According to r2SCAN+rVV10, OH adsorbed on hydroxylated α-Al2O3(0001), with 5.1 terminal OH and 5.1 bridging OH per nm² (coverage 0.73 per nm², intact) (remark: the gap nearly closes, so it's sensitive to the cell and method; at best metastable, as a reacted form is lower in r2SCAN+rVV10; a bond of the surface opens) has a deformation energy of the surface of 2.90 eV, a deformation energy of the adsorbate of 0.01 eV, an interaction energy of the deformed adsorbate and surface of -4.24 eV, a nonlocal dispersion term of the adsorption energy of -0.13 eV, a zero-point energy change on adsorption of 0.15 eV and a highest harmonic wavenumber of the adsorbate of 3922 cm-1. At the HSE06 on r2SCAN geometries level, an O atom (bonded to 4 Ga at 1.84 to 2.22 Å) in amorphous Ga<sub>2</sub>O<sub>3</sub> (defect-free, melt-quenched sample 8) (remark: such values missed their lab check; a learned potential made the glass) shows a quadrupole coupling C_Q of ¹⁷O of -3.46 MHz. At the harmonic transition-state theory on rev-vdW-DF2 level, the reaction CH2CCH2O* → CH2CCH2* + O* on Co(0001) (remark: this method missed its lab check on barriers; the program warned about an electronic state) shows a log10 of the backward rate constant in s⁻¹ (300 °C, per site at unit coverages) of 3.4. According to RPBE ΔSCF on r2SCAN+rVV10 geometries, a Zr atom (bonded to 4 N, and to Ni and Si of the surface) of intact adsorbed Zr(NMe2)4 on pristine (010) facet of Pnma NiSi (smallest lattice constant b) (adsorbed at an areal density of 0.44/nm²) (remark: its lab check passed, but had no case like this; the thin slab distorts; the surface is metastable, as it has a lower form; partly dissociated, with a bond stretched by over 18%; its calibration, in a metal, may not carry over; less sure for a transition metal in a compound) has a core-level Zr 3d5/2 binding energy (from the Fermi level, calibrated to one measured line) of 180.39 eV. According to rev-vdW-DF2//r2SCAN+rVV10, the ligand transfer F* + AlH(CH3)2 → H* + AlF(CH3)2, which hands H to a top Zr atom (originally bonded to 5 F and 3 O) on fluorinated monoclinic ZrO2(-111), with 18.0 F per nm² (1.33 nm² cell) (remark: not checked against measurements; the starting site has a lower form; the surface is metastable, as it has a lower form) has an adsorption energy before reaction (negative if bound) of -1.48 eV, a reaction energy (from the separated reactants to the adsorbed products, before desorption) of -1.02 eV and a reaction energy (from the separated reactants to the separated products, in the surface's lowest form found) of -0.20 eV. According to r2SCAN-D4//ωB97X-D3(BJ), the product complex of the gas-phase ligand exchange BBr3 + Al(N(CH3)2)3 → BBr2N(CH3)2 + Al(N(CH3)2)2Br (singlet state) (remark: not checked against measurements) has an enthalpy at 298 K relative to the separated reactants of -293.5 kJ/mol. According to HSE, the Ar<sub>i</sub> defect in rhombohedral AlF<sub>3</sub> (remark: a lower state may be missing; the carriers may be the host's own; a charge may not be stable; this method missed its lab check on levels) has a zero phonon line (electron capture at charge +1) of 9.39 eV, a relaxation energy (electron capture at charge +1) of 2.09 eV, a mean phonon energy (electron capture at charge +1) of 67 meV, a lower bound on the Huang Rhys factor (electron capture at charge +1) of 31.1, a classical barrier to nonradiative capture (electron capture at charge +1) of 6.36 eV and an emission peak if radiative (electron capture at charge +1) of 7.29 eV. According to r²SCAN, Cl substituting for Cu at the coincidence interface of Al-terminated θ-CuAl2(001) with Ti(0001) (one solute atom per 1.08 nm², with Ti strained 0.1% and -3.6% to fit a 3:15 surface-cell match at 15° rotation) (remark: not checked against measurements; an idealized interface, with no sites tried inside the Ti; the partner has distorted; may depend strongly on the coverage; the host has moments that may be an artifact; the interface was relaxed in a higher electronic state; the conductor would break within itself first; the fracture surfaces are metastable) has a free-surface segregation energy from its most stable form, off the lattice sites beside an empty Cu site, in bulk CuAl2 (negative if bound) (solute on the CuAl2 fracture surface) of -3.13 eV. According to r²SCAN, crystalline GaAlAs<sub>2</sub> (P-4m2) with 3.4×10²⁰ cm⁻³ of Zn impurities at 3.12% Al-site occupancy (ordered alloy at its undoped r2SCAN lattice constants, regularly spaced neutral dopants with local -42m symmetry) (remark: not checked against measurements) has a mean nearest-neighbor distance of Zn of 2.439 Å, a displacement of Zn from the lattice site of 0.00 Å and a mean nearest-neighbor distance of the replaced atom in the undoped host of 2.454 Å. At the HSE06 ΔSCF on r2SCAN+rVV10 geometries level, a C atom (in C9H21O3Ti; bonded to H, O and 2 C; C-O 1.44 Å, C-C 1.51 to 1.52 Å; one of 2 alike) of the adsorbed product of the step Ti(OiPr)4 → Ti(OiPr)3* + OiPr* on bare wurtzite ZnO(10-10) (coverage 0.75 per nm²) (remark: its lab check passed, but had no case like this; the product may have lower forms) shows a core-level C 1s binding energy (from the vacuum level of the adsorbate-free surface, calibrated to one measured line) of 291.49 eV. At the r2SCAN+rVV10 level, the band of the symmetric N-H stretch of NH2 bonded to Mo and N (one mode per cell) at the reacting site after the step N2H4 → NHNH2* + H* (N2H4 dissociates at a bond to H) on Mo(110)-(2×1)-O with O in threefold hollows at half-monolayer coverage (simulation cell of 1.1 nm²) (remark: not checked against measurements; the product may have lower forms) shows an infrared intensity (per cell, field normal to the surface) of 1.5 km/mol. According to HSE06 on r2SCAN+rVV10 geometries, rutile TiO2 with 1 C for Ti in 16 formula units (stress-free, space group Cm) (remark: not checked against measurements) has a calculated band gap of 3.5 eV.